[r2SCAN] MgV2O4 (I41/amd): compression modulus = 177 GPa
[r2SCAN] Ti2PSe2 (P-3m1): elastic shear modulus = 22 GPa, modulus of elasticity = 56 GPa